DFT results

crystal & case & method & remark & isotropic ²⁷Al hyperfine coupling a [MHz] & axial ²⁷Al hyperfine coupling b (A∥ = a + 2b) [MHz] \\
\hline
w-AlN & Al-site Mo ($\mathrm{Mo_{Al}}$), charge -1, spin 2, about C1 symmetry, nucleus: Al with 4 N at 1.82 to 1.91 Å, 3.21 Å from the atom with the most spin & DFT-HSE06 & the isotropic part lacks core polarization & 6.32 & -0.46 \\
alpha-Al$_2$O$_3$ & Al-site Ni ($\mathrm{Ni_{Al}}$), charge -1, spin 1, about C3 symmetry, nucleus: Al with 6 O at 1.83 to 2.01 Å, 2.76 Å from the atom with the most spin, mean of 3 alike & r²SCAN on HSE06 geometries & the isotropic part lacks core polarization & -1.78 & 0.85 \\